Calculated properties

* ordered W0.75Mo0.25Te0.5Se1.5 [P-6m2, No. 187]: r2SCAN shifted to the HSE06 gap + spin-orbit coupling ordinary refractive index at 589 nm 4.65, refractive index at 589 nm for light polarized along c 3.49
* Ag2InF5 [Pnma, No. 62]: r2SCAN shifted to the HSE06 gap index of refraction along a at a wavelength of 589 nm 1.69, refractive index for 589 nm light polarised parallel to the b-axis 1.70, refractive index at 589 nm for light polarized along c 1.70
* lead(II) iodate (Pb(IO3)2) [P21/c, No. 14]: r2SCAN shifted to the HSE06 gap RI (λ = 589 nm, ⊥ ab plane) 2.08, index of refraction along a at a wavelength of 589 nm 2.19, refractive index for 589 nm light polarised parallel to the b-axis 2.19
* Rb4RhO5 [I4, No. 79]: r2SCAN shifted to the HSE06 gap ordinary refractive index at 589 nm 2.72, refractive index at 589 nm for light polarized along c 2.03
* AgNpCl6 [C2/m, No. 12]: r2SCAN+rVV10 shifted to the HSE06 gap index of refraction at 589 nm along a principal axis tilted 33° from a 1.95, RI at 589 nm (53° from the c axis) 2.15, refractive index for 589 nm light polarised parallel to the b-axis 2.28
* Sr2InPuO6 [P21/c]: r2SCAN shifted to the HSE06 gap RI at 589 nm (8° from the c axis) 2.05, refractive index for 589 nm light polarised parallel to the b-axis 2.07, refractive index (589 nm, nearly ⊥ bc plane) 2.08
* ordered In0.5Ga0.5N [Pmc21, No. 26]: r2SCAN shifted to the HSE06 gap index of refraction along a at a wavelength of 589 nm 2.55, refractive index for 589 nm light polarised parallel to the b-axis 2.64, refractive index at 589 nm for light polarized along c 2.66
* KTlBeBr4 [P21/m, No. 11]: r2SCAN+rVV10 shifted to the HSE06 gap refractive index (589 nm, nearly ⊥ bc plane) 1.92, refractive index for 589 nm light polarised parallel to the b-axis 1.94, RI at 589 nm (5° from the c axis) 1.96
* C7H5FeNO5 [P21/c, No. 14]: r2SCAN+rVV10 shifted to the HSE06 gap index of refraction at 589 nm along a principal axis tilted 21° from a 0.78, RI at 589 nm (25° from the c axis) 1.50, refractive index for 589 nm light polarised parallel to the b-axis 1.56
* CeAs2O6F2 [P-3m1, No. 164]: r2SCAN+rVV10 shifted to the HSE06 gap ordinary refractive index at 589 nm 1.90, refractive index at 589 nm for light polarized along c 1.74
* MgB2O4 [C2/c]: r2SCAN shifted to the HSE06 gap index of refraction at 589 nm along a principal axis tilted 16° from a 1.66, RI at 589 nm (34° from the c axis) 1.68, refractive index for 589 nm light polarised parallel to the b-axis 1.68 [experiment: MgB2O4 (phase not stated): refractive index 1.66 (at 589 nm, greatest principal value)]
* Li4CoSiO6 [C2, No. 5]: r2SCAN+U shifted to the HSE06 gap RI at 589 nm (6° from the c axis) 2.06, refractive index (589 nm, nearly ⊥ bc plane) 2.35, refractive index for 589 nm light polarised parallel to the b-axis 2.41
* C6H2KN3O7 [P21/m, No. 11]: r2SCAN+rVV10 shifted to the HSE06 gap index of refraction at 589 nm along a principal axis tilted 44° from a 1.50, refractive index for 589 nm light polarised parallel to the b-axis 2.31, RI at 589 nm (33° from the c axis) 2.62
* CePmO2Te [I4mm]: r2SCAN shifted to the HSE06 gap ordinary refractive index at 589 nm 2.45, refractive index at 589 nm for light polarized along c 2.32
* Ra2CuPoO6 [I4/mmm, No. 139]: r2SCAN shifted to the HSE06 gap ordinary refractive index at 589 nm 2.70, refractive index at 589 nm for light polarized along c 2.23
* CsHgPd2F8 [P-1]: r2SCAN shifted to the HSE06 gap RI at 589 nm (8° from the c axis) 1.19, index of refraction at 589 nm along a principal axis tilted 36° from a 1.71, refractive index at 589 nm for light polarized at 43° to b 1.86
* AgRuO3 [R-3, No. 148]: r2SCAN shifted to the HSE06 gap ordinary refractive index at 589 nm 4.17, refractive index at 589 nm for light polarized along c 3.44
* MgTi2VO6 [R3, No. 146]: r2SCAN+U shifted to the HSE06 gap ordinary refractive index at 589 nm 2.22, refractive index at 589 nm for light polarized along c 2.81
* Rb2HgNp3O12 [C2/m, No. 12]: r2SCAN shifted to the HSE06 gap index of refraction at 589 nm along a principal axis tilted 12° from a 2.05, refractive index for 589 nm light polarised parallel to the b-axis 2.16, RI at 589 nm (42° from the c axis) 2.19
* Fe2PoBr8 [C2/m, No. 12]: r2SCAN+U+rVV10 shifted to the HSE06 gap refractive index for 589 nm light polarised parallel to the b-axis 2.41, index of refraction at 589 nm along a principal axis tilted 11° from a 2.56, RI at 589 nm (10° from the c axis) 2.69
* Tl3WI2Br6 [P-1, No. 2]: r2SCAN+U+rVV10 shifted to the HSE06 gap index of refraction at 589 nm along a principal axis tilted 44° from a 2.02, refractive index at 589 nm for light polarized at 33° to b 2.48, RI at 589 nm (27° from the c axis) 2.80
* IrBiSb [P21/c]: r2SCAN shifted to the HSE06 gap + spin-orbit coupling index of refraction at 589 nm along a principal axis tilted 49° from a 4.25, refractive index for 589 nm light polarised parallel to the b-axis 4.33, RI at 589 nm (24° from the c axis) 4.93
* BaReO4Cl [Pmn21, No. 31]: r2SCAN shifted to the HSE06 gap index of refraction along a at a wavelength of 589 nm 1.95, refractive index for 589 nm light polarised parallel to the b-axis 1.96, refractive index at 589 nm for light polarized along c 1.94
* KInCr2O8 [R-3, No. 148]: r2SCAN shifted to the HSE06 gap ordinary refractive index at 589 nm 2.10, refractive index at 589 nm for light polarized along c 2.15